Hf2SnVO8 (space group Cmm2, #35); HSE06 hybrid DFT; magnetization M 0.08 μ_B/atom
Na2NiO2 (space group P-3m1, #164); PBEsol+U+SOC; magnetization M 0.32 μ_B/atom
ReCr5 (space group P2/m); DFT-LDA (remark: doubtful: the run may have ended in a false, metastable or unconverged electronic or spin state); magnetization M 0.00 μ_B/atom
In2MnCdF6 (space group Fm-3m); OFR2 (remark: not the ground state); magnetization M 0.50 μ_B/atom